Simulation summary

At the RPBE level, Os(0001) at +2% strain, 400 °C, 10000 Pa (remark: counted from water less hydrogen) shows an energy of adsorbed O of -0.20 eV.